Computed values

harmonic transition-state theory on rev-vdW-DF2 gives the conversion of adsorbed MoO(NH2)Cl3 to adsorbed MoO(HCl)(NH)Cl2 on Mo/N-terminated β-Mo2N(001) (remark: this method missed its lab check on barriers; only an estimate, as no saddle converged) a log10 of the forward rate constant in s⁻¹ (200 °C) of -0.8, a log10 of the forward rate constant in s⁻¹ (300 °C) of 1.7, a log10 of the forward rate constant in s⁻¹ (400 °C) of 3.4 and a log10 of the backward rate constant in s⁻¹ (300 °C) of 11.2.

ωB97M-V//PBE0-D3(BJ) predicts that the gas-phase reaction SnF3(OH) → SnF3 + OH (remark: not checked against measurements) has a bond dissociation enthalpy at 298 K of 354.8 kJ/mol, a Gibbs energy of reaction at 298 K and 1 bar of 313 kJ/mol, a Gibbs energy of reaction at 500 K and 1 bar of 284 kJ/mol and a Gibbs energy of reaction at 700 K and 1 bar of 255 kJ/mol.

r²SCAN+rVV10 gives atomic O adsorbed on β-Si3N4(0001) with 6.0 Si-H and 6.0 NH per nm² (coverage 0.67 per nm²) (remark: at best metastable, as a reacted form is lower in r2SCAN+rVV10; a bond of the surface opens) a deformation energy of the surface of 3.67 eV, an interaction energy of the deformed adsorbate and surface of -6.28 eV, a nonlocal dispersion term of the adsorption energy of -0.10 eV, a zero-point energy change on adsorption of 0.10 eV and a highest harmonic wavenumber of the adsorbate of 1096 cm-1.

RPBE//rev-vdW-DF2 gives CH2CCHCCH adsorbed on the Al/Co termination of CoAl(110) (remark: the same calculation in rev-vdW-DF2 missed its lab check) an adsorption energy (negative if bound) of -3.01 eV and a formation energy (against CH4(g) and H2(g)) of 6.64 eV.

r²SCAN with HSE06 band edges gives P_O in paratellurite (TeO2) (remark: the host's gap may be too narrow; the carriers probably lie mostly on the host's atoms; this method missed its lab check) a transition level above valence band (+4/+2) of 2.20 eV and a transition level below conduction band (+4/+2) of 1.97 eV.

scalar-relativistic CCSD(T) predicts that an isolated pair of neutral S and Sb atoms (lowest electronic state found, relative to the separate atoms) (remark: not checked against measurements) has an interaction energy (0.9 Å apart) of 205.7 eV, an interaction energy (1 Å apart) of 135.2 eV, an interaction energy (1.1 Å apart) of 90.80 eV, an interaction energy (1.2 Å apart) of 61.12 eV, an interaction energy (1.3 Å apart) of 40.39 eV and an interaction energy (1.4 Å apart) of 25.71 eV.

LAK on r²SCAN geometries gives a Zn atom (bonded to 4 O and 1 H; to 5 O without the defect; 1.86 Å from the defect) at an O vacancy holding one H (charge +1; as H on metal; the missing O was bonded to 1 In, 1 Ga and 1 Zn; nearest metals Ga at 1.7 Å, Zn at 1.9 Å, In at 2.9 Å, Zn at 3.5 Å and Ga at 3.5 Å) in amorphous indium gallium zinc oxide with an atomic ratio of In:Ga:Zn = 1:2:1 (remark: such values missed their lab check; a learned potential made the glass; includes a lasting rearrangement of the glass) a quadrupole coupling C_Q of ⁶⁷Zn of 13.3 MHz.

scalar-relativistic r²SCAN predicts that an isolated neutral S–Ga atom pair (lowest electronic state found, spin-unrestricted) has a net number of unpaired spins (0.5 Å apart) of 1, a net number of unpaired spins (0.6 Å apart) of 1, a net number of unpaired spins (0.7 Å apart) of 1, a net number of unpaired spins (0.8 Å apart) of 1, a net number of unpaired spins (0.9 Å apart) of 1 and a net number of unpaired spins (1 Å apart) of 1.

optB88-vdW//rev-vdW-DF2 predicts that the reaction NbCp(CO)4* + H* → Nb(CO)4* + CpH* on Si-terminated NbSi2(10-12) (remark: this method puts whole depositions too far uphill; the surface itself rearranges) has a reaction energy (each species adsorbed separately) of -0.61 eV.

r²SCAN-D4//ωB97X-D3(BJ) predicts that gaseous Ir(MeCp)(cod) (name: (1,5-cyclooctadiene)(methylcyclopentadienyl)iridium) (remark: not checked against measurements) has a vertical ionization energy of 6.88 eV and an adiabatic ionization energy of 6.49 eV.

transition-state theory on r²SCAN+rVV10 gives the reaction O-H* + VOCl3 → O-VOCl2* + HCl (first ligand exchange) on α-cristobalite SiO2(101) with 4.9 single silanols per nm² (1.63 nm² cell) (remark: this method missed its lab check on barriers) a log10 of the rate of crossing the barrier in s⁻¹ (from the gas at 1 Torr, per free site, 100 °C) of -0.9, a log10 of the rate of crossing the barrier in s⁻¹ (from the gas at 1 Torr, per free site, 200 °C) of -0.7, a log10 of the rate of crossing the barrier in s⁻¹ (from the gas at 1 Torr, per free site, 300 °C) of -0.6, a log10 of the rate of crossing the barrier in s⁻¹ (from the gas at 1 Torr, per free site, 400 °C) of -0.4, a log10 of the rate constant of crossing the barrier in s⁻¹ (from the adsorbed state, 100 °C) of 5.2 and a log10 of the rate constant of crossing the barrier in s⁻¹ (from the adsorbed state, 200 °C) of 6.6.

rev-vdW-DF2//r²SCAN+rVV10 gives MoCl5 adsorbed on a full inhibitor layer of 3-hexyne (bound by hexyne → C6H9* + ½ H2; 3.0 per nm²), less one molecule per cell, on pristine Pt(111) (1.67 nm² cell) (remark: not checked against measurements) a molecular adsorption energy (negative if bound) of -1.53 eV.

r2SCAN meta-GGA predicts that an O atom (bonded to 2 In and 2 Zn at 2.00 to 2.25 Å) in amorphous indium gallium zinc oxide with an atomic ratio of In:Ga:Zn = 1:4:1 (defect-free, quenched sample 2) (remark: such values missed their lab check; a learned potential made the glass) has a quadrupole coupling C_Q of ¹⁷O of -3.06 MHz and a field-gradient asymmetry η of 0.80.

PBE0-D3(BJ)//ωB97X-D3(BJ) gives the gas-phase oxidative addition Ru(C2H5)Cp(CO) + Si2H6 → Ru(C2H5)(SiH3)2Cp(CO) (remark: the same calculation in ωB97M-V missed its lab check on transition metals' reaction enthalpies; the bond is only partly broken in the product) a reaction enthalpy at 298 K of -116.9 kJ/mol.

PBEsol ΔSCF on r²SCAN geometries predicts that the Vac_N–S_N center in w-AlN (charge 0, atom: Al with 2 N at 1.89 to 1.90 Å, 1 S at 2.31 Å and 1 Al at 2.54 Å, 1.7 Å from the defect) (remark: such values missed their lab check, which had only other elements) has a core-level Al 2p binding-energy shift (relative to the perfect crystal) of -0.75 eV.

r2SCAN meta-GGA gives a Zn atom (neighbours O at 1.91, 1.94, 1.96 and 1.98 Å; nearest metal Zn at 2.91 Å; 2.41 Å from the defect) at interstitial H (charge +1; as a hydroxyl; nearest metals Zn at 2.4 Å, Zn at 2.4 Å, Zn at 2.5 Å, Zn at 2.9 Å and Zn at 2.9 Å) in amorphous indium zinc oxide with an atomic In:Zn ratio of 1:3 (remark: not checked against measurements; a learned potential made the glass; without the cell's charged background, about 0.2 eV higher per unit of positive charge; with the core hole its sign may differ) an initial-state Zn 1s binding-energy shift (relative to its element's mean in the defect-free film) of 0.10 eV and an initial-state Zn 1s binding-energy shift (relative to the same atom without the defect) of 0.42 eV.

DD-RSH-CAM predicts that Si_i in α-As2Te3 (space group C2/m) has a distance from the Si atom to its nearest neighbour, As (charge +2) of 2.40 Å.

GGA-PBEsol gives polar orthorhombic (Pca21) Hf0.5Zr0.5O2 with Sn on 6.25% of the cation sites (stress-free, one quasi-random Hf15Zr15Sn2O64 cell, uniform polarization reversal with oxygen crossing the cation planes, through Pbcm) (remark: the same calculation in r2SCAN+rVV10 missed its lab check; real films switch at far lower fields) an intrinsic coercive field from the path's steepest slope (forward) of 15.5 MV/cm and an intrinsic coercive field from the path's steepest slope (backward) of 15.6 MV/cm.

ωB97M-V without VV10//ωB97X-D3(BJ) predicts that gaseous InH2(NH2) (name: amidodihydridoindium) (remark: not checked against measurements) has a mean static electronic polarizability of 7.27 Å³.

r²SCAN+rVV10 predicts that a free-standing Hf0.5Zr0.5O2 slab (parent phase: monoclinic P21/c, orientation: (001), cation layers: 6) (Hf and Zr in alternate planes, with 2 H2O taken up on each face per 27 Å² cell) (remark: not checked against measurements; sensitive to the arrangement of H) has a mean bond length of O bound to 2 cations (at the face with the lower vacuum level) of 2.04 Å, a mean Bader charge of O bound to 2 cations (at the face with the lower vacuum level) of -1.28 e, a mean bond length of O bound to 3 cations (at the face with the lower vacuum level) of 2.10 Å, a mean Bader charge of O bound to 3 cations (at the face with the lower vacuum level) of -1.31 e, a mean bond length of O bound to 4 cations (at the face with the lower vacuum level) of 2.21 Å and a mean Bader charge of O bound to 4 cations (at the face with the lower vacuum level) of -1.35 e.

HSE06 hybrid DFT predicts that interstitial Ni in rutile SnO2 (space group P42/mnm) (remark: a lower state may be missing; this method missed its lab check on levels) has an emission width at 300 K (electron capture at charge +3) of 0.71 eV.

LAK on r²SCAN geometries gives a Zn atom (bonded to 4 O; 2.42 Å from the defect) at interstitial H (charge -1; as a hydroxyl; nearest metals Zn at 2.4 Å, Zn at 2.5 Å, In at 2.5 Å, Zn at 2.5 Å and In at 2.9 Å) in amorphous In-Ga-Zn oxide (In:Ga:Zn = 5:1:6) (remark: such values missed their lab check; a learned potential made the glass; metals trap two of the electrons, and in HSE06 such forms are almost never as stable as charge +1; includes a lasting rearrangement of the glass) a quadrupole coupling C_Q of ⁶⁷Zn of -23.5 MHz.

RPBE gives boron diffusing interstitially in Mo (space group Im-3m) (path: the lowest for long-range travel) (remark: the same calculation in PBEsol missed its lab check) a lowest principal value of the saddle's elastic dipole less the ground state's orientation average (positive if it expands the crystal) of -9.9 eV, a middle principal value of the saddle's elastic dipole less the ground state's orientation average (positive if it expands the crystal) of 6.5 eV and a highest principal value of the saddle's elastic dipole less the ground state's orientation average (positive if it expands the crystal) of 6.5 eV.

PBE0-D3(BJ) gives gaseous CaMe2 a dipole moment of 4.92 D, a HOMO energy of -5.28 eV, a calculated HOMO-LUMO gap of 3.71 eV, a zero-point energy of 170.6 kJ/mol, a standard entropy at 298 K of 336 J/(mol K) and a harmonic wavenumber of the strongest infrared band of 3053 cm-1.

binary-encounter-Bethe (BEB) theory on Hartree-Fock orbitals with an ωB97M-V threshold predicts that gaseous SiH2(vinyl) (name: dihydrido(vinyl)silicon) (remark: not checked against measurements) has a total electron-impact ionization cross section at 8 eV of 0.0462 Å², a total electron-impact ionization cross section at 10 eV of 0.411 Å², a total electron-impact ionization cross section at 12 eV of 0.840 Å², a total electron-impact ionization cross section at 15 eV of 1.95 Å², a total electron-impact ionization cross section at 20 eV of 3.97 Å² and a total electron-impact ionization cross section at 30 eV of 6.81 Å².

r2SCAN meta-GGA gives Be interstitial in a-Si3N4 (charge 0, mean over cells' lowest sites) (remark: this method missed its lab check; a learned potential made the glass; the guest binds to a flaw of the glass in some cells) a distance from Be to its nearest atom of 1.61 Å.

LAK + Boltzmann transport with a constant relaxation time predicts that KAu5 (space group P6/mmm) (r2SCAN structure) (remark: the same calculation in r2SCAN missed its lab check on Hall coefficients for a constant mean free path) has an ordinary weak-field Hall coefficient at 295 K (negative if electron-like) (field along a) of -0.855 ×10⁻¹⁰ m³/C, an ordinary weak-field Hall coefficient at 295 K (negative if electron-like) (field along c) of -3.33 ×10⁻¹⁰ m³/C and an ordinary weak-field Hall coefficient at 295 K (negative if electron-like) (averaged over directions) of -1.68 ×10⁻¹⁰ m³/C.

r2SCAN meta-GGA predicts that an O atom (bonded to 3 In and 1 Ga; 3.11 Å from the defect) at interstitial H (charge -1; as H on metal; nearest metals Ga at 1.5 Å, In at 3.0 Å, In at 3.0 Å, Ga at 3.1 Å and Ga at 3.2 Å) in amorphous In-Ga oxide (In:Ga = 1:2) (remark: such values missed their lab check; a learned potential made the glass; usually not the lowest form at this charge) has a quadrupole coupling C_Q of ¹⁷O of 1.64 MHz and a field-gradient asymmetry η of 0.80.

HSE06 ΔSCF gives a Si atom (bonded to 2 O at 1.63 to 1.65 Å and 2 Ge at 2.34 to 2.39 Å; 0.5 Å into the Si0.5Ge0.5 from the Si0.5Ge0.5/SiO2 interface at the channel's upper face) in a stack of HfO2/SiO2 on Si0.5Ge0.5(001) strained to Si (remark: atoms' shifts narrowly missed their lab check; one small model of the interface; the alloy is an ordered stand-in; the frozen core made Si's shifts 12% too large in test molecules) a core-level Si 2p binding-energy shift (relative to the mean line inside the Si0.5Ge0.5) of 1.70 eV.

PBEsol on r²SCAN+rVV10 geometries gives KTaO3 crystallized in a perovskite lattice ((001) film at +3% biaxial strain, space group Amm2, pseudocubic axes a ≤ b) (remark: this method missed its lab check) an optical permittivity along a of 4.77, an optical permittivity along b of 4.76 and an optical permittivity along c of 5.11.

ωB97M-V//ωB97X-D3(BJ) gives the gas-phase dissociative ionization e⁻ + ZnMe2(PMe3) → ZnMe2⁺ + PMe3 + 2 e⁻ (remark: not checked against measurements) a thermochemical threshold energy at 0 K of 9.29 eV.

LAK gives CaNi2As2 (space group I4/mmm) (r2SCAN structure) a product ρλ of resistivity and mean free path (constant mean free path, along a) of 14.4 ×10⁻¹⁶ Ω m², a product ρλ of resistivity and mean free path (constant mean free path, along c) of 9.53 ×10⁻¹⁶ Ω m² and a product ρλ of resistivity and mean free path (constant mean free path, from the conductivity's mean over directions) of 12.3 ×10⁻¹⁶ Ω m².